Simulation summary

crystal & case & theory & remark & net Ru GPC at 400 °C [atoms/nm²] \\
\hline
thermal ALD of Ru on Ru(0001) from Ru(acac)3, then AlH3(N(CH3)3) & doses: 10 Pa for 2 s then 100 Pa for 10 s, with 5 s purges, acac: acetylacetonate & a mean-field microkinetic model on rev-vdW-DF2 (worse than guessing on published processes) & this model missed its lab check; the model has no sink for the precursor's carbon, so any that stays limits growth; the cycles deposit an excess of the co-reactant's metal, with solid Ru2Al3 favoured; the co-reactant alone keeps depositing its own metal & 0.00 \\